* GeSiO4 [No. 65], V_Si^{×} defect, 24-atom cell: GGA-PBEsol (remark: doubtful: the moment doesn't fit the electron count, so bands are partly filled on this k-mesh) net spin moment of the cell 3.656 μB, largest spin moment on one atom 0.307 μB
* rock-salt SnTe [Fm-3m], (110) surface, 6.8 Å film: MS2 surface energy 0.49 J/m2
* monoclinic indium niobate, (001) face, 7.8 Å film: PW91 electron affinity 4.34 eV
* wurtzite zinc sulfide, (10-10) face, 6.6 Å film: WC ionization energy 6.00 eV; vs experiment: ZnS (phase not stated): ionisation energy = 7.5 eV
* Si (silicon) [No. 141], V_Si^{×} defect, under +1% of biaxial strain in the (001) plane, 32-atom cell, from the pure elements: optB88-vdW (remark: doubtful: it includes the strain energy of another functional's geometry) defect formation energy 3.75 eV; vs experiment: Si (Fd-3m): vacancy formation energy = 3.6 eV (error 0.5 eV)
* stage-2 lithiated graphite (LiC12), two-dimensional structure, 1 layer: PET-MAD-S 1.6 (machine-learned potential) (remark: doubtful: it includes the strain energy of another functional's geometry) cleavage energy 0.22 J/m2
* Mo4Se7Te [No. 156], Te_Mo^{×} defect (site 4 of 4), 48-atom cell, from the pure elements: MACE-MPA-0+D3(BJ) (machine-learned potential) defect formation energy 3.98 eV
* HfSnS2Se2 [Pm], sheet, 1 layer: PBE+D3(BJ) energy of formation -0.85 eV/atom
* GaAlAsSb [No. 156], (11-20) face, 8.4 Å film: GGA-PBEsol surface energy 0.50 J/m2
* Hf5CN4 [No. 87]: r²SCAN lattice constant a 7.181 Å, lattice constant c 4.527 Å, density 13.66 g/cm³, mean distance to the nearest neighbour 2.252 Å, mean distance from N to its 6 nearest neighbours 2.273 Å
* PbSe (lead selenide), (001)-oriented film, about 9 Å thick, with Sn for the outermost Pb: GGA-PBEsol electron affinity 4.08 eV
* As2Se3 (arsenic triselenide) [No. 14], two-dimensional structure, 3 layers: HSE electron affinity 3.82 eV